First-principles data

r2SCAN+rVV10 predicts that the band of the O-H stretch of hydrogen-bonded OH bonded to Si (the highest in wavenumber of 3 such; one mode per cell) at the reacting site before the step O-H* + O-SiMe2(NMe2)* → (O)2SiMe2* + HNMe2 (earlier: SiMe2(NMe2)2 binds at O-H and loses NMe2 as HNMe2) on OH-terminated amorphous SiO2 (4.1 OH nm⁻²) (simulation cell of 1.5 nm²) (remark: one small patch, and a learned potential made the glass) has an average bond length for the stretching mode of 0.969 Å, a Cartesian IFC between the bonded atoms in the bond direction of 46.0 eV/Å² and a H···O H-bond distance of 2.01 Å.
rev-vdW-DF2 gives the band of the C-Si stretch of SiH2 bonded to C and Cl (mixed with the skeletal bend at C bonded to four Si; one mode per cell) at the reacting site after the step SiH2Cl2(g) → SiH2Cl* + Cl* (at the two atoms of one dimer (bare Si and bare C)) on otherwise H-passivated Si(001)-(2×1) surface (simulation cell of 2.4 nm²) (remark: the product may have lower forms) an average bond length for the stretching mode of 1.897 Å.